{"formula": "HfSSe", "sg": "#156", "case": "freestanding sheet, 1 layer", "xc": "DFT (r2SCAN)", "remark": "doubtful", "E_vac − E_VBM [eV]": 6.01}
{"formula": "Bi2SeTe2", "sg": "R3m", "case": "sheet, 2 layers", "xc": "optB88-vdW", "remark": "doubtful", "E_vac − E_VBM [eV]": 5.91}
{"formula": "m-zirconium(IV) oxide", "case": "(001)-oriented surface, 5.2 Å film", "xc": "PBE0@PBE", "E_vac − E_VBM [eV]": 8.71}
{"formula": "ordered Ge0.5Sn0.5S0.5Se0.5", "sg": "#160", "case": "(11-20)-oriented surface, 6.0 Å film", "xc": "HSE06@PBE", "E_vac − E_VBM [eV]": 4.67}
{"formula": "CrCl3 (chromic chloride)", "sg": "#153", "case": "freestanding sheet, 1 layer", "xc": "rev-vdW-DF2", "E_vac − E_VBM [eV]": 6.77}
{"formula": "CsAuO", "sg": "#63", "case": "(100)-oriented surface, 5.8 Å film", "xc": "HSE06@PBE", "E_vac − E_VBM [eV]": 3.36}
{"formula": "PbCdSeTe", "sg": "#160", "case": "(11-20)-oriented surface, 8.5 Å film", "xc": "DFT (PBEsol)", "E_vac − E_VBM [eV]": 4.79}
{"formula": "ordered In0.5Al0.5N", "sg": "#156", "case": "(11-20)-oriented surface, 5.0 Å film", "xc": "DFT (PBE)", "E_vac − E_VBM [eV]": 5.18}
{"formula": "Ge2CrMoTe6", "case": "sheet", "xc": "hybrid DFT (HSE06)", "E_vac − E_VBM [eV]": 5.46}
{"formula": "WSTe", "sg": "#160", "case": "freestanding sheet, 2 layers", "xc": "optB86b-vdW", "remark": "doubtful", "E_vac − E_VBM [eV]": 5.86}
{"formula": "SrZrO3 (strontium zirconium trioxide)", "sg": "#62", "case": "(100)-oriented surface, 8.7 Å film", "xc": "optB88-vdW", "E_vac − E_VBM [eV]": 5.87}
{"formula": "Mo3SeS5", "case": "freestanding sheet", "xc": "DFT (PBE)", "remark": "doubtful", "E_vac − E_VBM [eV]": 5.65}
{"formula": "MgGeN2 (magnesium germanium nitride)", "sg": "#156", "case": "(11-20)-oriented surface, 8.0 Å film", "xc": "HSE06@PBE", "E_vac − E_VBM [eV]": 5.81}
{"formula": "KTlCl2", "sg": "#164", "case": "(10-10)-oriented surface, 7.5 Å film", "xc": "DFT (PBEsol)", "E_vac − E_VBM [eV]": 6.11}
{"formula": "AlB2N3", "case": "freestanding sheet", "xc": "hybrid DFT (HSE06)", "E_vac − E_VBM [eV]": 6.22}
{"formula": "ordered Zn0.25Cd0.75Se", "sg": "#121", "case": "freestanding sheet, 1 layer", "xc": "PBE+D3(BJ)", "E_vac − E_VBM [eV]": 6.08}
{"formula": "ordered Mg0.25Zn0.75O", "sg": "#38", "case": "(010)-oriented surface, 11.7 Å film", "xc": "DFT (PBEsol)", "E_vac − E_VBM [eV]": 5.97}
{"formula": "SiO2 (silicon(IV) oxide)", "sg": "#33", "case": "(100)-oriented surface, 10.2 Å film", "experiment": "SiO2 (amorphous): ionisation energy 9.4 eV", "xc": "HSE06@PBE", "E_vac − E_VBM [eV]": 8.24}
{"formula": "ordered Sc0.5Al0.5N", "sg": "#8", "case": "(010)-oriented surface, 15.2 Å film", "xc": "DFT (PBE)", "E_vac − E_VBM [eV]": 4.48}
{"formula": "CuPt-ordered In0.5Al0.5P", "case": "(11-20)-oriented surface, 8.1 Å film", "xc": "DFT (PBE)", "E_vac − E_VBM [eV]": 5.54}
{"formula": "PtSe2 (platinum(IV) selenide)", "case": "freestanding sheet", "xc": "optB88-vdW", "E_vac − E_VBM [eV]": 5.95}
{"formula": "zinc-blende CdSe", "sg": "F-43m", "case": "(110) surface, 8.8 Å film", "experiment": "CdSe (phase not stated): ionisation energy 6.62 eV (single crystal, (110) face, 1x1 surface)", "xc": "DFT (r2SCAN)", "E_vac − E_VBM [eV]": 6.00}
{"formula": "ordered PbS0.2Se0.4Te0.4", "sg": "#160", "case": "(11-20)-oriented surface, 6.6 Å film", "xc": "PW91", "E_vac − E_VBM [eV]": 4.46}
{"formula": "wurtzite gallium monoarsenide", "case": "(10-10)-oriented surface, 6.9 Å film", "experiment": "GaAs (F-43m): ionisation energy 5.5 eV (photoemission threshold)", "xc": "DFT (PBE)", "E_vac − E_VBM [eV]": 4.93}